DFT results

LaPd₆Ag in P4/mmm, B in an interstitial position (Bᵢ) / r²SCAN / binding energy of a single interstitial B atom: 1.84 eV / relaxation volume of one B interstitial: 7.4 Å³ / change in total magnetic moment of the cell on adding one B atom: 0.00 μ_B
Ta2WSeS5 in Cm / r²SCAN+D4 / formation energy from the elements: -1.05 eV atom⁻¹
ordered Sn₀.₇₅Ge₀.₂₅Se in Pmc2₁ / r²SCAN+rVV10 / ρ: 5.86 g/cm^3 / energy above the convex hull of competing phases: 14 meV/atom
MgSc₂O₄ in Cmcm / r²SCAN / formation energy from the elements: -3.49 eV atom⁻¹